At the r2SCAN+D3(BJ)-ATM level, MoReS4 (Pm) shows a formation energy of -0.78 eV per atom.

According to PET-MAD-S 1.6+D3(BJ) (machine-learned potential), an Ag2HgGeSSe3(010) slab (Cm) (16.6 Å thick film) has a surface energy of 0.45 J/m².

According to DFT-r2SCAN, Pb substituting for Sn in La3Sn4Bi (I4/mcm) (1 in 16) has a density of states within about 0.4 eV of the Fermi level of 0.530 states/eV per atom.

At the MACE-MPA-0 (machine-learned potential) level, a sodium atom occupying a calcium lattice site in Ca2CuO3 (Immm) (1 in every 10 substituted) shows a substitution energy of 2.96 eV.

At the r2SCAN+rVV10 level, Cs4AsI (R-3m) shows a computed gap between filled and empty levels of 0.075 eV.

At the r2SCAN+D3(BJ)-ATM level, a neutral nitrogen antisite on the silicon site in Ti2SiN (P63/mmc) (32-atom cell, chemical potentials of the pure elements) shows a formation energy of 1.07 eV.

According to DFT-HSE06, a neutral Te vacancy (next to 3 Cd and 1 Mg) in MgCd3SeTe3 (Amm2) (32-atom cell) has a mean outward shift of the defect site's first shell of neighbours of -0.289 Å and a largest shift of a host atom of 0.778 Å.

According to optB86b-vdW, a (111)-cut slab of WMo (about 7 Å thick, with ruthenium in place of the outermost tungsten) has a density of states within about 0.2 eV of the Fermi level of 1.302 states/eV per atom.

At the PET-OMAD-S (machine-learned potential) level, CaLa3Te4 (P63/mmc) shows a formation energy of -1.43 eV per atom.

At the mBEEF level, a calcium atom occupying a titanium lattice site in TiCr2 (Fd-3m) (1 in every 8 substituted) shows a density of states within about 0.4 eV of the Fermi level of 0.859 states/eV per atom.

According to SG4, Bi substituting for Nb (site 1 of 2) in TaNb2N3 (P-3m1) (1 in 16) has a substitution energy of 6.51 eV.

According to DFT-HSE06, a CaAuAs(11-20) slab (P63mc) (6.6 Å thick film) (remark: doubtful: it includes the strain energy of another functional's geometry) has a surface energy of 0.60 J/m².

At the PET-OMat-S (machine-learned potential) level, an iron atom occupying a nickel lattice site in MgNi2P2 (I4/mmm) (1 in every 10 substituted) shows a substitution energy of -0.01 eV.

According to HSE12, a titanium atom occupying a niobium lattice site in TaNbC2 (P4/nmm) (1 in every 8 substituted) has a density of states within about 0.4 eV of the Fermi level of 0.260 states/eV per atom.

At the DFT-r2SCAN level, Hf2Zr2Nb3N7 (C2/m) shows a computed band gap of 0.00 eV.

According to SCAN, A15 Mo3Ge has a density of states within about 0.4 eV of the Fermi level of 0.469 states/eV per atom.

At the DFT-r2SCAN level, P substituting for As (site 2 of 3) in La2MnCo3As4 (P-4m2) (1 in 16) (remark: not the ground state) shows a lattice constant a of 4.206 Å, a lattice constant c of 9.894 Å, a mean distance from the doped site to its 4 nearest neighbours of 2.265 Å and a change in volume per atom of -0.478 %.

According to HSEsol, a free-standing 2D crystal of CrSeI (Pmmn) (N = 3 layers) has an electron affinity of 5.16 eV.

At the DFT-r2SCAN level, Ga2Al6As6BiSb (Cm) shows a mean distance from Ga to its 4 nearest neighbours of 2.494 Å.

According to DFT-r2SCAN, a neutral zirconium self-interstitial in HfZr3 (Pmm2) (supercell of 32 atoms, under zirconium-rich conditions) has a formation energy of 3.09 eV.

At the DFT-PBEsol level, the (100) surface of Rb2MgCl2I2 (I4/mmm) (12.7 Å film) shows a surface energy of 0.20 J/m².

According to DFT-HSE06, a neutral vacancy on the sulfur sublattice (site 2 of 4) in MgPb6S7 (P-1) (28-atom cell, chemical potentials of the pure elements) (remark: doubtful: it includes the strain energy of another functional's geometry) has a formation energy of 2.23 eV.

At the DFT-PBEsol level, a La3Ni7Cu2(100) slab (C2/m) (4.1 Å thick film) shows a surface energy of 1.46 J/m².

According to DFT-r2SCAN, the (11-20) surface of Ti2Si (P63/mmc) (8.8 Å film) has a computed band gap of 0.00 eV.

At the EAM (force field) level, a PtAg8(001) slab (I4/mmm) (8.0 Å thick film) shows a surface energy of 1.08 J/m².

According to AM05, a neutral Zn-on-Ca antisite (site 1 of 2) in Ca3ZnO4 (Pmn21) (32-atom cell, from the pure elements) (remark: doubtful: it includes the strain energy of another functional's geometry) has a formation energy of 3.35 eV.

According to DFT-r2SCAN, an aluminum atom occupying a boron lattice site in La2Pd6B (R-3m) (1 in every 4 substituted) has a substitution energy of -1.24 eV.

At the DFT-HSE06 level, Ti4MoIr3 (I4/mmm) shows a computed band gap of 0.00 eV.

At the DFT-PBEsol level, MnGa4Al (I4/mcm) shows a lattice constant a of 6.251 Å and a lattice constant c of 9.658 Å.

At the DFT (LDA) level, a neutral tin antisite on the silicon site (site 2 of 4) in SnSiGe2 (Cm) (32-atom cell, chemical potentials of the pure elements) (remark: doubtful: it includes the strain energy of another functional's geometry) shows a formation energy of -0.01 eV.

At the PET-OMAD-S (machine-learned potential) level, Nb6VPt (I4/mmm) shows a formation energy of -0.15 eV per atom.

At the r2SCAN+rVV10 level, a phosphorus atom occupying a sulfur lattice site (site 2 of 3) in V2Pt2S3Se5 (Cm) (1 in every 6 substituted) shows a net spin moment of the cell of 3 μB and a largest spin moment on one atom of 1.167 μB.